Simulation summary

Within harmonic transition-state theory on r2SCAN+rVV10//rev-vdW-DF2, the reaction Al(C2H5)2F* → Al(C2H5)F* + C2H5* on Al/Ir-terminated IrAl(110) (remark: the same calculation in rev-vdW-DF2 missed its lab check on barriers) is found to have a log10 of the forward rate constant in s⁻¹ (200 °C) of 11.2, a log10 of the forward rate constant in s⁻¹ (300 °C) of 11.5, a log10 of the forward rate constant in s⁻¹ (400 °C) of 11.7, a log10 of the backward rate constant in s⁻¹ (300 °C, per site at unit coverages) of 8.4 and a log10 of the reaction probability per collision from the gas (300 °C) of 0.0. Within harmonic transition-state theory on r2SCAN+rVV10//rev-vdW-DF2, the reaction acac* → CH3C(O)CHC(CH2)O* + H* on Si-terminated MnP-type RhSi(011) (axes b < a < c) (acac: acetylacetonate) (remark: the same calculation in rev-vdW-DF2 missed its lab check on barriers) is found to have a log10 of the forward rate constant in s⁻¹ (200 °C) of 8.7, a log10 of the forward rate constant in s⁻¹ (300 °C) of 9.6, a log10 of the forward rate constant in s⁻¹ (400 °C) of 10.2 and a log10 of the backward rate constant in s⁻¹ (300 °C, per site at unit coverages) of 6.1. Within harmonic transition-state theory on optB88-vdW//rev-vdW-DF2, the reaction CH3NH2* → CH3* + NH2* on Al-terminated Al3Ta(110) (remark: the same calculation in rev-vdW-DF2 missed its lab check on barriers) is found to have a log10 of the forward rate constant in s⁻¹ (200 °C) of -3.3, a log10 of the forward rate constant in s⁻¹ (300 °C) of -0.2, a log10 of the forward rate constant in s⁻¹ (400 °C) of 2.0, a log10 of the backward rate constant in s⁻¹ (300 °C, per site at unit coverages) of -9.9 and a log10 of the reaction probability per collision from the gas (300 °C) of -7.7. the decomposition of adsorbed Mo(NH₂)Cl to adsorbed MoCl and NH₂ over the Mo/N-terminated (001) surface of β-Mo₂N was studied in harmonic transition-state theory on optB88-vdW//rev-vdW-DF2 (remark: the same calculation in rev-vdW-DF2 missed its lab check on barriers; the program warned about an electronic state), where its log10 of the forward rate constant in s⁻¹ (200 °C) equals 1.2, its log10 of the forward rate constant in s⁻¹ (300 °C) equals 3.4 and its log10 of the forward rate constant in s⁻¹ (400 °C) equals 5.0.